| Compound | Space group | System | Functional | Remark | A_iso(¹⁷⁷Hf) [MHz] | Axial part (A∥ − A_iso)/2 of the ¹⁷⁷Hf hyperfine tensor [MHz] |
|---|---|---|---|---|---|---|
| Hf1 O2 | #29 | Vac_Hf defect, charge -3, spin 1/2, about C1 symmetry, nucleus: Hf with 7 O at 2.00 to 2.27 Å, 2.12 Å from the atom with the most spin | r²SCAN on HSE06 geometries | this charge is never the stable one; the electron may be partly the host's own; the isotropic part lacks core polarization | -21.6 | -0.66 |